[r2SCAN] MnOPb8 [C2/m]: density = 10.48 g/cm³, energy above competing phases = 37 meV/atom, cohesive energy = 3.20 eV/atom, states at Fermi level = 0.41 per eV per atom
[r2SCAN+rVV10] Bi2Mn [I4/mcm]: energy of formation = 0.1 eV per atom
[r2SCAN] Li2CaSnS4 [I-42m]: volume = 22 Å³ per atom
[r2SCAN] B4LiMn [P6/mmm]: shear modulus = 111 GPa, Young's modulus = 263 GPa
[r2SCAN] GdRuZn2 [Fm-3m]: energy of formation = -0.1 eV per atom
[PBE] LiMnPdSn [F-43m]: volume = 16 Å³ per atom
[r2SCAN] AuC2Cs3N2 [P-3m1]: energy of formation = -0.4 eV per atom
[r2SCAN+U+rVV10] Cl6CoRe [P-6]: energy of formation = -0.8 eV per atom
[r2SCAN] NdO4Sb [P21/c] (remark: 4f levels left out): calculated band gap = 3.1 eV
[r2SCAN] LaLiO6Ti2 [Pmma]: energy of formation = -3.3 eV per atom
[r2SCAN] F6RbScZn [P4/nmm]: bulk modulus = 83 GPa
[r2SCAN] Ta4FeP [I422]: largest atomic moment = 1.65 μB, magnetisation = 0.00 T, size of the spin polarisation at Fermi level = 0.0 %, lead of parallel spins over the best other order = -62 meV per magnetic atom
[r2SCAN+rVV10] Lu5Se8Tl [C2/m]: calculated band gap = 1.9 eV
[r2SCAN] Ca3H2Sn [Cmcm]: energy of formation = -0.7 eV per atom
[r2SCAN+rVV10] Br6K2Os [P21/c]: energy of formation = -1.0 eV per atom
[r2SCAN+U] Cs3Mn3V4O16 [P-1]: density = 3.89 g/cm³, energy above competing phases = -18 meV/atom
[the learned potential PET-MAD, at its own relaxed structure and not DFT's] KRuS2 [C2/c]: volume in a learned potential, at its own relaxed structure = 24.43 Å³ per atom, formation energy in a learned potential, at its own relaxed structures = -0.794 eV per atom, energy above rivals in a learned potential, at its own relaxed structures = 75 meV per atom
[r2SCAN0] Br6Rb3Y [R3]: net moment = 0.0 μB per atom
[r2SCAN] BiCePd6 [I4mm]: density = 11.67 g/cm³, energy above competing phases = 5 meV/atom, cohesive energy = 4.39 eV/atom, states at Fermi level = 0.49 per eV per atom
[r2SCAN] C2K2O5 [P21]: volume = 14 Å³ per atom
[r2SCAN+rVV10] BaCl3Cs [P4/mbm]: energy of formation = -2.7 eV per atom
[r2SCAN] Al6MgTb [Fm-3m]: energy of formation = -0.2 eV per atom
[r2SCAN] Cu3Li3O8V2 [Pm]: calculated band gap = 1.4 eV
[PBE] BSbZr3 [Pm-3m]: energy of formation = -0.5 eV per atom
[PBE] NpRuZn [Imma]: net moment = 1.1 μB per atom
[r2SCAN] Ir2Sn3Te3 [R-3]: shear modulus = 57 GPa, Young's modulus = 141 GPa
[r2SCAN+U+rVV10] Cr2F5O [C2]: energy of formation = -2.7 eV per atom
[r2SCAN] O6TeW [P21/c]: volume = 12 Å³ per atom
[r2SCAN] Al2N2O2Si [P2/m]: volume = 11 Å³ per atom
[r2SCAN] BaCr2F7 [C2]: density = 4.62 g/cm³, cohesive energy = 4.86 eV/atom
[r2SCAN+rVV10] BBe7P3 [Amm2]: density = 2.28 g/cm³, cohesive energy = 4.23 eV/atom, states at Fermi level = 0.011 per eV per atom
[r2SCAN+rVV10] Li2SrTa2O7 [I4/mmm]: net moment = 0.0 μB per atom